amorphous In-Ga-Zn oxide (In:Ga:Zn = 1:3:6), Zn atom (bonded to 4 O; 2.03 Å from the defect) at an O vacancy (charge +2; the missing O was bonded to 1 Ga and 3 Zn; nearest metals Zn at 2.0 Å, Zn at 2.5 Å, Zn at 2.8 Å, Zn at 2.8 Å and Ga at 3.0 Å) by LAK on r2SCAN geometries (remark: such values missed their lab check; a learned potential made the glass; includes a lasting rearrangement of the glass) -> ⁶⁷Zn quadrupolar coupling constant C_Q 36.7 MHz
amorphous Ga-Zn oxide (Ga:Zn = 1:1), Zn atom (bonded to 4 O; 3.42 Å from the defect) at interstitial H (charge -1; as H on metal; nearest metals Zn at 1.7 Å, Ga at 1.8 Å, Zn at 3.1 Å, Zn at 3.2 Å and Ga at 3.2 Å) by HSE06 on r2SCAN geometries (remark: such values missed their lab check; a learned potential made the glass; usually not the lowest form at this charge) -> ⁶⁷Zn quadrupolar coupling constant C_Q 24.0 MHz
amorphous oxide of In and Zn in the atomic ratio 1:3, Zn atom (bonded to 4 O at 1.95 to 2.00 Å), quenched structure 6, no defects by HSE06 on r2SCAN geometries (remark: such values missed their lab check; a learned potential made the glass) -> ⁶⁷Zn quadrupolar coupling constant C_Q 24.3 MHz
amorphous In-Ga-Zn oxide (In:Ga:Zn = 1:1:2), Zn atom (bonded to 4 O; 2.40 Å from the defect) at interstitial H (charge +1; as a hydroxyl; nearest metals Zn at 2.3 Å, Zn at 2.4 Å, Ga at 2.8 Å, Zn at 3.1 Å and Ga at 3.2 Å) by HSE06 on r2SCAN geometries (remark: such values missed their lab check; a learned potential made the glass) -> ⁶⁷Zn quadrupolar coupling constant C_Q 27.5 MHz
amorphous oxide of Ga and Zn in the atomic ratio 2:1, Zn atom (bonded to 4 O; 3.91 Å from the defect) at interstitial H (charge +1; as a hydroxyl; nearest metals Zn at 2.4 Å, Ga at 2.4 Å, Ga at 2.6 Å, Zn at 2.6 Å and Ga at 2.8 Å) by LAK on r2SCAN geometries (remark: such values missed their lab check; a learned potential made the glass; includes a lasting rearrangement of the glass) -> ⁶⁷Zn quadrupolar coupling constant C_Q 25.3 MHz
amorphous In-Ga-Zn oxide (In:Ga:Zn = 1:2:1), Zn atom (bonded to 4 O and 1 H; to 6 O without the defect; 1.79 Å from the defect) at an O vacancy with one H 3.3 Å away (charge -1; as H on metal; the missing O was bonded to 2 Ga and 1 Zn; the metals nearest to the vacant site are In at 1.5 Å, Ga at 1.8 Å, Zn at 2.1 Å, In at 3.2 Å and Ga at 3.3 Å) by HSE06 on r2SCAN geometries (remark: such values missed their lab check; a learned potential made the glass; metals trap two of the electrons, and in HSE06 such forms are almost never as stable as charge +1) -> ⁶⁷Zn quadrupolar coupling constant C_Q 14.0 MHz
amorphous oxide of Ga and Zn in the atomic ratio 1:2, Zn atom (bonded to 3 O; 3.90 Å from the defect) at interstitial H (charge -1; as H on metal; nearest metals Zn at 1.6 Å, Zn at 1.7 Å, Zn at 2.9 Å, Zn at 3.1 Å and Ga at 3.2 Å) by LAK on r2SCAN geometries (remark: such values missed their lab check; a learned potential made the glass; usually not the lowest form at this charge) -> ⁶⁷Zn quadrupolar coupling constant C_Q 56.3 MHz
amorphous In-Zn oxide (In:Zn = 1:1), Zn atom (bonded to 4 O; 3.80 Å from the defect) at an O vacancy holding one H (charge +1; as H on metal; the missing O was bonded to 1 In and 3 Zn; nearest metals In at 1.8 Å, Zn at 2.1 Å, Zn at 2.3 Å, Zn at 3.1 Å and Zn at 3.3 Å) by r²SCAN (remark: such values missed their lab check; a learned potential made the glass; includes a lasting rearrangement of the glass) -> ⁶⁷Zn quadrupolar coupling constant C_Q 34.9 MHz, asymmetry parameter η of the electric field gradient tensor 0.27